[transition-state theory on rev-vdW-DF2//r2SCAN+rVV10] methyl-terminated amorphous SiO2 with residual OH (2.8 Si-CH3 and 1.4 OH per nm²), a model of SiOCH, reaction C2H3O2* + H2O → AcOH + OH* at a full inhibitor layer of acetic acid (bound by AcOH + OH* → C2H3O2* + H2O; 0.7 per nm²), cell footprint 1.45 nm², gas pressure set to 10 Pa (remark: r2SCAN+rVV10 missed its lab check on layers' densities and losses; one patch of a glass that a learned potential made; the slab may have a lower form): activation energy for reaction out of the adsorbed state from the Arrhenius equation at 250 °C = 0.39 eV, log k (base 10, k in s⁻¹) for the surface reaction from the adsorbed state at 250 °C = 6.5, common logarithm of the rate coefficient for the reverse process (per second) at 250 °C = 7.8, log10 of the probability of reaction per gas-surface collision at 250 °C = -5.2